Simulation summary

layered lithium nickel dioxide was studied in DFT (PBEsol), where its V/N equals 8.2 Å³ per atom.